Calculated properties

compound; space group; system; functional; remark; substitution energy [eV]
Hf3Zr3CN3; P1; Ti incorporated on the Zr sublattice (next to 2 C and 4 N), 1 of 9 replaced; HSE06; doubtful: it includes the strain energy of another functional's geometry; 0.57
LaPdGa; P31m; Al incorporated on the Ga sublattice, 1 of 9 replaced; r²SCAN; -; 0.08
InAl2BP4; R3m; Sn substituting for Al (site 1 of 2), 1 in 8; PBEsol; -; 1.80
Na2GeS3; P2_1/c; As incorporated on the S sublattice (5-fold site), 1 of 12 replaced; MACE-MPA-0+D3(BJ) (machine-learned potential); -; 2.28
TaMo4S6Se4; Cm; Bi incorporated on the Se sublattice (site 2 of 4), 1 of 8 replaced; rev-vdW-DF2; doubtful: it includes the strain energy of another functional's geometry; 2.11
B-type Sc2O3; C2/m; Cd substituting for Sc (site 2 of 3), 1 in 18; PBEsol; -; 8.18
V3Ni; Pm-3n; Al substituting for Ni, 1 in 8; HSE06; -; -0.44
Ca2LaCu4Si4; C2/m; Ag incorporated on the Cu sublattice (3-fold site), 1 of 12 replaced; r²SCAN; -; 0.32
Ba2Au7Bi; P-4m2; Sb incorporated on the Bi sublattice, 1 of 4 replaced; r²SCAN; -; -0.21
La2Ir4AsP3; P-4m2; Ga incorporated on the As sublattice, 1 of 4 replaced; PBEsol; -; 0.20
MgIrCuAl; F-43m; Pd incorporated on the Ir sublattice, 1 of 8 replaced; LDA; doubtful: it includes the strain energy of another functional's geometry; -0.21
Pb4S2SeTe; Pmm2; I incorporated on the Te sublattice, 1 of 4 replaced; PET-OMat-S (machine-learned potential); -; -0.07
ordered ScAs0.5Sb0.5; P6_3/mmc; Sn incorporated on the Sb sublattice, 1 of 8 replaced; BEEF-vdW; doubtful: it includes the strain energy of another functional's geometry; 1.12
Sr2AlNbO6; Fm-3m; Cd substituting for Nb, 1 in 4; PBEsol; doubtful; 11.96
InGa2TeSe2; P1; P substituting for Se (site 4 of 4), 1 in 12; PBEsol+D3(BJ); doubtful: it includes the strain energy of another functional's geometry; 1.16
Cu2Al2STe3; C2; P incorporated on the S sublattice, 1 of 4 replaced; LDA; doubtful: it includes the strain energy of another functional's geometry; 1.47
Rh2Al5; P63/mmc; Si substituting for Al (next to 8 Al and 4 Rh), 1 in 20; PBEsol; -; 0.65
La2Au3Ag; Fmmm; In substituting for Au (site 1 of 2), 1 in 18; PBEsol; doubtful; -0.06
Ca2BiAs; P4/mmm; Sn incorporated on the Bi sublattice, 1 of 8 replaced; HSE06; -; 0.41
Sr2CdAsSb; Cmc2_1; Se incorporated on the Sb sublattice, 1 of 6 replaced; PBEsol; doubtful; -0.77
Ba2Sc2O5; Pbam; Sr substituting for Ba, 1 in 8; PBEsol; -; 0.00
GdNiZn; P31m; Ag incorporated on the Ni sublattice (9-fold site), 1 of 9 replaced; r²SCAN; doubtful: it includes the strain energy of another functional's geometry; 0.39
tetragonal scheelite BiVO4; I41/a; Re substituting for V, 1 in 4; vdW-DF; doubtful: it includes the strain energy of another functional's geometry; 4.53
MnZnTi2O6; R3; Cd incorporated on the Zn sublattice, 1 of 4 replaced; optPBE-vdW; doubtful: it includes the strain energy of another functional's geometry; 0.81
Ge6Si5C; Pmm2; In incorporated on the Si sublattice (site 2 of 5), 1 of 20 replaced; MS-PBEl; doubtful: it includes the strain energy of another functional's geometry; 0.31
TiMo2Al8; Cm; W incorporated on the Mo sublattice (next to 12 Al), 1 of 10 replaced; r2SCAN+rVV10; doubtful: it includes the strain energy of another functional's geometry; 0.64
skutterudite IrP3; Im-3; Sn incorporated on the P sublattice, 1 of 24 replaced; PET-OMat-S (machine-learned potential); -; 1.95
PdNiGe; P4/nmm; As substituting for Ge, 1 in 8; WC; doubtful: it includes the strain energy of another functional's geometry; 0.57
ScOBr; -; Zr substituting for Sc in a sheet, 1 in 8; MACE-MPA-0+D3(BJ) (machine-learned potential); -; 0.62
U2Co2Al; P4/mbm; Mn substituting for Co, 1 in 12; r²SCAN; -; 0.31
BaCaCdAs2; Cmc2_1; La incorporated on the Ba sublattice, 1 of 6 replaced; r2SCAN+SOC; doubtful: it includes the strain energy of another functional's geometry; 0.65
gamma-TaNO; -; Re incorporated on the Ta sublattice (next to 3 N and 3 O), 1 of 12 replaced; SevenNet-l3i5 (machine-learned potential); -; 4.75